When the aqueous conversion of [Ni(C4H4O5)(H2O)5] (octahedral, triplet, ligand bound by 1 carboxyl O, protonated at alcohol O) to [Ni(C4H4O5)(H2O)3] (octahedral, triplet, ligand bound by 1 alcohol OH and 2 carboxyl O, protonated at coordinated alcohol O) (balanced by liquid water; ligand, in any protonation state: L-malate) is calculated with LC-ωPBE-D3(BJ)/SMD//B3LYP-D4 with no outer waters (remark: not checked against measurements), the standard-state Gibbs free energy change (25 °C) is -22.1 kJ/mol.
We ran ωB97M-V/SMD//B3LYP-D4 with no outer waters on the aqueous conversion of [ZrF3(H2O)5]⁺ (distorted square antiprismatic, singlet) to [ZrF3(H2O)3]⁺ (octahedral, singlet) (stoichiometry completed with H₂O(l)) (remark: not checked against measurements) and found that its standard-state Gibbs free energy change (25 °C) is -10.3 kJ/mol.
We ran ωB97M-V/SMD//B3LYP-D4 with no outer waters on the aqueous conversion of [NiCl2(H2O)4] (octahedral, triplet) to [NiCl2(H2O)3] (square pyramidal, triplet) (stoichiometry completed with H₂O(l)) (remark: not checked against measurements) and found that its standard-state Gibbs free energy change (25 °C) is 17.0 kJ/mol.
When the aqueous conversion of [TiO(C2H3O2)2(H2O)2] (distorted pentagonal bipyramidal, singlet, ligand bound by 4 carboxyl O) to [Ti(C2H3O2)(C2H4O2)(OH)3] (octahedral, singlet, ligand bound by 3 carboxyl O, protonated at carboxyl O) (balanced by liquid water; ligand, in any protonation state: acetate) is calculated with LC-ωPBE-D3(BJ)/SMD//B3LYP-D4 with no outer waters (remark: not checked against measurements), the standard-state Gibbs free energy change (25 °C) is 10.9 kJ/mol.
When the aqueous conversion of [Hg(CH3N5)(OH)(H2O)2]⁺ (distorted seesaw, singlet, ligand bound by 1 ring N, protonated at ring N) to [Hg(CH3N5)(OH)(H2O)]⁺ (T-shaped, singlet, ligand bound by 1 ring N, protonated at ring N) (balanced by liquid water; ligand, in any protonation state: 5-aminotetrazolate) is calculated with LC-ωPBE-D3(BJ)/SMD//B3LYP-D4 with no outer waters (remark: not checked against measurements), the standard-state Gibbs free energy change (25 °C) is -8.4 kJ/mol.
We ran LC-ωPBE-D3(BJ)/SMD//B3LYP-D4 with no outer waters on the aqueous conversion of [Bi(C4H4O6)(H2O)5]⁺ (distorted pentagonal bipyramidal, singlet, ligand bound by 1 alcohol O and 1 carboxyl O, protonated at alcohol O and carboxyl O) to [Bi(C4H4O6)(H2O)4]⁺ (octahedral, singlet, ligand bound by 1 alcohol O and 1 carboxyl O, protonated at alcohol O and carboxyl O) (balanced by liquid water; ligand, in any protonation state: L-tartrate) (remark: not checked against measurements) and found that its standard-state Gibbs free energy change (25 °C) is -5.2 kJ/mol.
We ran PBE0-D3(BJ)/SMD//B3LYP-D4 with no outer waters on the aqueous conversion of [Ni(C5H10NO2S)(H2O)3]⁺ (octahedral, triplet, ligand bound by 1 amine N, 1 carboxyl O and 1 thioether S) to [Ni(C5H10NO2S)(H2O)2]⁺ (square pyramidal, triplet, ligand bound by 1 amine N, 1 carboxyl O and 1 thioether S) (balanced by liquid water; ligand, in any protonation state: L-methioninate) (remark: not checked against measurements) and found that its standard-state Gibbs free energy change (25 °C) is 16.4 kJ/mol.
When the aqueous conversion of [Pb(H2O)6]²⁺ (distorted pentagonal pyramidal, singlet) to [Pb(H2O)5]²⁺ (square pyramidal, singlet) (stoichiometry completed with H₂O(l)) is calculated with PBE0-D3(BJ)/SMD//B3LYP-D4 with no outer waters (remark: not checked against measurements), the standard-state Gibbs free energy change (25 °C) is -6.3 kJ/mol.
When the aqueous conversion of [Co(C2H7NO)(H2O)4]²⁺ (octahedral, quartet, ligand bound by 1 alcohol OH and 1 amine N, protonated at coordinated alcohol O) to [Co(C2H7NO)(H2O)3]²⁺ (trigonal bipyramidal, quartet, ligand bound by 1 alcohol OH and 1 amine N, protonated at coordinated alcohol O) (balanced by liquid water; ligand, in any protonation state: ethanolamine) is calculated with ωB97M-V/SMD//B3LYP-D4 with no outer waters (remark: not checked against measurements), the standard-state Gibbs free energy change (25 °C) is 21.9 kJ/mol.
When the aqueous conversion of [Al(C4H4O6)(H2O)4]⁺ (octahedral, singlet, ligand bound by 1 alcohol O and 1 carboxyl O, protonated at alcohol O and carboxyl O) to [Al(C4H4O6)(H2O)5]⁺ (octahedral, singlet, ligand bound by 1 carboxyl O, protonated at alcohol O ×2) (balanced by liquid water; ligand, in any protonation state: L-tartrate) is calculated with LC-ωPBE-D3(BJ)/SMD//B3LYP-D4 with no outer waters (remark: not checked against measurements), the standard-state Gibbs free energy change (25 °C) is 25.6 kJ/mol.
We ran LC-ωPBE-D3(BJ)/SMD//B3LYP-D4 with no outer waters on the aqueous conversion of [TiCl(OH)4]⁻ (trigonal bipyramidal, singlet) to [TiOCl(OH)2(H2O)2]⁻ (octahedral, singlet) (stoichiometry completed with H₂O(l)) (remark: not checked against measurements) and found that its standard-state Gibbs free energy change (25 °C) is 21.4 kJ/mol.
We ran ωB97M-V/SMD//B3LYP-D4 with no outer waters on the aqueous conversion of [HfF(OH)(H2O)5]²⁺ (distorted pentagonal bipyramidal, singlet) to [HfF(OH)(H2O)6]²⁺ (dodecahedral, singlet) (stoichiometry completed with H₂O(l)) (remark: not checked against measurements) and found that its standard-state Gibbs free energy change (25 °C) is 4.6 kJ/mol.
We ran PBE0-D3(BJ)/SMD//B3LYP-D4 with no outer waters on the aqueous conversion of [Pb(HPO4)(H2O)3] (distorted pyramidal, with the ion at the apex, singlet, ligand bound by 1 phosphoryl O, protonated at phosphoryl O) to [Pb(HPO4)(H2O)4] (square pyramidal, singlet, ligand bound by 1 phosphoryl O, protonated at phosphoryl O) (balanced by liquid water; ligand, in any protonation state: phosphate) (remark: not checked against measurements) and found that its standard-state Gibbs free energy change (25 °C) is 11.7 kJ/mol.
We ran ωB97M-V/SMD//B3LYP-D4 with no outer waters on the aqueous conversion of [Cu(H2PO4)(H2O)5]⁺ (octahedral, doublet, ligand bound by 1 phosphoryl O, protonated at phosphoryl O ×2) to [Cu(H2PO4)(H2O)3]⁺ (square planar, doublet, ligand bound by 1 phosphoryl O, protonated at phosphoryl O ×2) (balanced by liquid water; ligand, in any protonation state: phosphate) (remark: not checked against measurements) and found that its standard-state Gibbs free energy change (25 °C) is 11.9 kJ/mol.
When the aqueous conversion of [Cu(C2H8N2)(H2O)3]²⁺ (square pyramidal, doublet, ligand bound by 2 amine N) to [Cu(C2H8N2)(H2O)4]²⁺ (octahedral, doublet, ligand bound by 2 amine N) (balanced by liquid water; ligand, in any protonation state: ethylenediamine) is calculated with ωB97M-V/SMD//B3LYP-D4 with no outer waters (remark: not checked against measurements), the standard-state Gibbs free energy change (25 °C) is 2.8 kJ/mol.
When the aqueous conversion of [Ge(C3H2O4)(OH)3(H2O)]⁻ (octahedral, singlet, ligand bound by 2 carboxyl O) to [Ge(C3H2O4)(OH)3]⁻ (trigonal bipyramidal, singlet, ligand bound by 2 carboxyl O) (balanced by liquid water; ligand, in any protonation state: malonate) is calculated with ωB97M-V/SMD//B3LYP-D4 with 12 explicit outer waters and a learned potential's vibrations (remark: not checked against measurements; unsure by about 10 kJ/mol), the standard-state Gibbs free energy change (25 °C) is 4.0 kJ/mol.
We ran ωB97M-V/SMD//B3LYP-D4 with no outer waters on the aqueous-phase transformation of octahedral [ScF3(H2O)3] into trigonal bipyramidal [ScF3(H2O)2] (both singlets) (stoichiometry completed with H₂O(l)) (remark: not checked against measurements) and found that its standard-state Gibbs free energy change (25 °C) is 18.6 kJ/mol.
We ran r²SCAN-D4/SMD//B3LYP-D4 with no outer waters on the aqueous conversion of [Mn(NH3)5(H2O)]²⁺ (octahedral, sextet) to [Mn(NH3)5]²⁺ (trigonal bipyramidal, sextet) (stoichiometry completed with H₂O(l)) (remark: not checked against measurements) and found that its standard-state Gibbs free energy change (25 °C) is 7.6 kJ/mol.
When the aqueous conversion of [MnF3(OH)(H2O)2]²⁻ (octahedral, sextet) to [MnF3(OH)]²⁻ (tetrahedral, sextet) (balanced by liquid water) is calculated with ωB97M-V/SMD//B3LYP-D4 with 12 explicit outer waters and a learned potential's vibrations (remark: not checked against measurements; unsure by about 10 kJ/mol), the standard-state Gibbs free energy change (25 °C) is 5.0 kJ/mol.
We ran r²SCAN-D4/SMD//B3LYP-D4 with no outer waters on the aqueous conversion of [Ce(OH)(H2O)7]²⁺ (dodecahedral, doublet) to [Ce(OH)(H2O)5]²⁺ (octahedral, doublet) (stoichiometry completed with H₂O(l)) (remark: not checked against measurements; Ce's f orbital was held fixed, which can move it by several kJ/mol) and found that its standard-state Gibbs free energy change (25 °C) is 11.9 kJ/mol.
When the aqueous conversion of [RuO2F(OH)(H2O)] (trigonal bipyramidal, triplet) to [RuOF(OH)3] (trigonal bipyramidal, singlet) (stoichiometry completed with H₂O(l)) is calculated with r²SCAN-D4/SMD//B3LYP-D4 with no outer waters (remark: not checked against measurements), the standard-state Gibbs free energy change (25 °C) is -6.7 kJ/mol.
We ran r²SCAN-D4/SMD//B3LYP-D4 with no outer waters on the aqueous conversion of [Zn(CH2N5)2(H2O)4] (octahedral, singlet, ligand bound by 2 ring N) to [Zn(CH2N5)2(H2O)2] (tetrahedral, singlet, ligand bound by 2 ring N) (balanced by liquid water; ligand, in any protonation state: 5-aminotetrazolate) (remark: not checked against measurements) and found that its standard-state Gibbs free energy change (25 °C) is -0.4 kJ/mol.
We ran LC-ωPBE-D3(BJ)/SMD//B3LYP-D4 with no outer waters on the aqueous conversion of [Zn(C6H4O2)(H2O)4] (octahedral, singlet, ligand bound by 2 phenolic O) to [Zn(C6H5O2)(OH)(H2O)2] (trigonal bipyramidal, singlet, ligand bound by 1 phenolic O and 1 phenolic OH, protonated at coordinated phenolic O) (balanced by liquid water; ligand, in any protonation state: catecholate) (remark: not checked against measurements) and found that its standard-state Gibbs free energy change (25 °C) is -3.4 kJ/mol.
We ran ωB97M-V/SMD//B3LYP-D4 with no outer waters on the aqueous conversion of [Cu(NCS)(H2O)3] (distorted tetrahedral, singlet, ligand bound by 1 N) to [Cu(NCS)(H2O)] (linear, singlet, ligand bound by 1 N) (balanced by liquid water; ligand, in any protonation state: thiocyanate) (remark: not checked against measurements) and found that its standard-state Gibbs free energy change (25 °C) is -12.6 kJ/mol.